tetradymite-type Sb2SeTe2, indium at the antimony position (In_Sb), sublattice concentration 1/14 by HSE06+D3(BJ) (remark: doubtful: it includes the strain energy of another functional's geometry) -> substitutional energy -0.66 eV